r²SCAN predicts that VFeSb (space group No. 164) has a nearest neighbours (Fe–Sb) of 2.59 Å, a nearest neighbours (V–Fe) of 2.61 Å and a nearest neighbours (V–Sb) of 2.82 Å.

r²SCAN gives HfRuRhSn (space group No. 119) a nearest neighbours (Hf–Rh) of 2.79 Å, a nearest neighbours (Hf–Ru) of 2.79 Å and a nearest neighbours (Ru–Sn) of 2.79 Å.

r²SCAN gives Sr5Ge2Bi (space group No. 140) a nearest neighbours (Ge–Ge) of 2.74 Å, a nearest neighbours (Sr–Ge) of 3.26 Å and a nearest neighbours (Sr–Bi) of 3.57 Å.

r²SCAN predicts that CoAuZn6 (space group No. 2) has a nearest neighbours (Co–Zn) of 2.50 Å, a nearest neighbours (Zn–Zn) of 2.59 Å and a nearest neighbours (Au–Zn) of 2.62 Å.

r²SCAN+rVV10 predicts that Mn3VSe4 (space group No. 35) has a nearest neighbours (V–Se) of 2.47 Å and a nearest neighbours (Mn–Se) of 2.49 Å.

r²SCAN+rVV10 predicts that LuTa6Cl18 (space group No. 148) has a nearest neighbours (Ta–Cl) of 2.43 Å and a nearest neighbours (Lu–Cl) of 2.59 Å.

r²SCAN+rVV10 gives BaIrGe (space group P4/nmm) a nearest neighbours (Ir–Ge) of 2.47 Å and a nearest neighbours (Ba–Ge) of 3.33 Å.

r²SCAN+rVV10 gives Cs2La10Os2Br17 (space group No. 12) a nearest neighbours (La–Os) of 2.75 Å, a nearest neighbours (La–Br) of 3.02 Å and a nearest neighbours (Cs–Br) of 3.87 Å.

r²SCAN+rVV10 gives Ba4Rh (space group No. 10) a nearest neighbours (Ba–Rh) of 2.97 Å.

r²SCAN predicts that Ti2Ni2IrPtGa2 (space group No. 6) has a nearest neighbours (Ni–Ga) of 2.53 Å, a nearest neighbours (Ti–Ni) of 2.56 Å, a nearest neighbours (Ti–Ir) of 2.58 Å and a nearest neighbours (Pt–Ga) of 2.61 Å.

r²SCAN+rVV10 predicts that Ba6AsN (space group No. 12) has a nearest neighbours (Ba–N) of 2.76 Å and a nearest neighbours (Ba–As) of 3.22 Å.

r²SCAN+rVV10 predicts that Sr5P3 (space group No. 193) has a nearest neighbours (Sr–P) of 3.02 Å.

r²SCAN predicts that Cs2BiF6 (space group Fm-3m) has a nearest neighbours (Bi–F) of 2.13 Å and a nearest neighbours (Cs–F) of 3.30 Å.